Calculated properties

1. Cr2ZrS4 [C2/m], (001) surface, 16.2 Å film: PBEsol+DMFT largest long-lived d-shell local moment in the paramagnetic state 3.447 μB, largest instantaneous d-shell magnetic moment 3.646 μB
2. Ga1 Mg14 Mn1 [#187], neutral Mn-on-Mg antisite defect (next to 12 Mg), 48-atom host supercell: PBEsol+DMFT largest long-lived d-shell local moment in the paramagnetic state 3.394 μB, largest instantaneous d-shell magnetic moment 3.498 μB
3. TlCrC2O6 [R-3], neutral O vacancy, 30-atom cell: PBEsol+DMFT largest long-lived d-shell local moment in the paramagnetic state 3.081 μB, largest instantaneous d-shell magnetic moment 3.237 μB
4. Co1 Ni4 [#87], (110) surface, 11.6 Å thin film: PBEsol+DMFT largest long-lived d-shell local moment in the paramagnetic state 1.349 μB, largest instantaneous d-shell magnetic moment 1.771 μB, quasiparticle mass renormalisation 2.969